Q: What does AM05 give for RhNiCu2 [Pmm2]?
A: The magnetization M is 0.23 μB/atom.

Q: What does MACE-MPA-0 (machine-learned potential) give for ScGa3Al2 [P-3m1] (remark: doubtful: it relaxed to a cell whose proportions differ from the given one's by over 8%)?
A: The C44 is 18.96 GPa, the VRH Poisson's ratio is 0.383, the isotropic aggregate VP is 4.366 km s⁻¹, the transverse sound velocity vt of the polycrystalline aggregate is 1.900 km s⁻¹ and the Debye temperature ΘD from the average sound velocity is 245.6 K.

Q: What does GFN1-xTB (tight binding) give for VTi3C4 [Cmmm]?
A: The V/N is 9.3 Å³ per atom.

Q: What does PBEsol give for ordered Ga0.75Al0.25As0.75P0.25 [R3m]?
A: The min. optical phonon freq. at Γ (imag. as negative) is 51.87 cm⁻¹, the isotropic average of the lattice thermal conductivity tensor at 300 K is 28.08 W/m-K, the in-plane (⊥ c) lattice thermal conductivity at 300 K is 31.92 W/m-K and the isotopically pure lattice thermal conductivity κ_pure at 300 K, averaged over x, y and z is 28.58 W/m-K.

Q: What does rigid-ion Morse (force field) give for TiSiO4 [Cmmm]?
A: The min. optical phonon freq. at Γ (imag. as negative) is 39.07 cm⁻¹.

Task: estimate the r2SCAN result for ordered Sr2.5Ca0.5Ag2Hg [C2/m] (in the unit cell of Sr5CaAg4Zn2).
Answer: mean density of states in a window of roughly ±0.4 eV centred on EF 0.705 states/eV per atom

Experimentally, SiC (phase not stated) at ambient pressure has a band gap of 3.0 eV (300 K, hexagonal polytype, c = 15.117 A).
Task: estimate the rev-vdW-DF2 result for SiC [Cmmm] (P = 9 GPa).
Answer: theoretical energy gap 0.00 eV

Q: What does HSE06+BSE give for LaAlF6 [R-3] (remark: doubtful)?
A: The electron–hole binding energy of the lowest direct excitonic state is 3.103 eV, the lowest dipole-allowed exciton energy is 6.535 eV and the n at 589 nm including e–h interaction is 1.406.

Q: What does HSE06+D3 give for Sr2TeBr2 [R-3m] (under uniaxial strain of +1.5% in the [0001] direction)?
A: The min. optical phonon freq. at Γ (imag. as negative) is 52.19 cm⁻¹.

Task: estimate the PBEsol result for MgZr3Au2NiAl2 [Amm2].
Answer: room-temperature resistivity 94.5 μΩ·cm

Task: estimate the SevenNet-l3i5 (machine-learned potential) result for Nb2WAl3 [R-3m] (remark: without LO-TO splitting).
Answer: top zone-centre optical mode 599 cm⁻¹

Q: What does r2SCAN give for ordered InP0.75As0.25 [P3m1]?
A: The V/N is 26.4 Å³ per atom.

Task: estimate the PBEsol+DMFT result for Nb3CrC4 [Pm-3m] ((001)-plane biaxial strain: +1%).
Answer: theoretical energy gap 0.00 eV

Task: estimate the PBEsol result for ZrNiCuAl [F-43m] (+0.75% biaxial strain in the (001) plane).
Answer: mean density of states in a window of roughly ±0.2 eV centred on EF 0.450 states/eV per atom, mean Fermi velocity ⟨vF⟩ 3.719 10⁵ m/s, energy difference ΔE with respect to the unstrained lattice 0.763 meV/atom and average in-plane stress (tensile positive) 1.242 GPa

Q: What does PET-MAD-S 1.6 (machine-learned potential) give for CuAgHgSnS4 [I-4] (+2.25% equibiaxial strain in (001), other strain components zero) (remark: without LO-TO splitting)?
A: The top zone-centre optical mode is 297 cm⁻¹.

Task: estimate the r2SCAN+SOC result for IrRh5Si4 [C2/m].
Answer: mean density of states in a window of roughly ±0.4 eV centred on EF 0.238 states/eV per atom

Q: What does HSE06 give for ordered Cd0.2Hg0.2Zn0.6Te [Imm2]?
A: The theoretical direct gap Eg,dir is 1.455 eV.

Task: estimate the PBEsol result for Cd3ZnSe3Te [Pm] (-0.8% biaxial strain in the (010) plane) (remark: without LO-TO splitting).
Answer: top zone-centre optical mode 215 cm⁻¹

Task: estimate the mBEEF result for BaLa3Pd [Pm-3m] (in the unit cell of BaSr3Pd).
Answer: mean density of states in a window of roughly ±0.2 eV centred on EF 2.347 states/eV per atom

Q: What does PBE0 give for CaAl2Te2Se2 [Pnc2]?
A: The theoretical energy gap is 3.38 eV.

Q: What does PBEsol give for La2GaSi [Pmc2_1] (remark: without LO-TO splitting)?
A: The top zone-centre optical mode is 275 cm⁻¹.

Q: What does MGGAC give for Lu3HfPd4 [Cm] (under uniaxial strain of -0.8% in the [001] direction)?
A: The theoretical energy gap is 0.00 eV.

Task: estimate the r2SCAN result for TiIrZnAl [F-43m] (under uniaxial strain of -3% in the [111] direction).
Answer: V/N 14.1 Å³ per atom

Q: What does GW (G₀W₀@r2SCAN) give for Ag2SnCdCl6 [R3]?
A: The theoretical direct gap Eg,dir is 4.566 eV.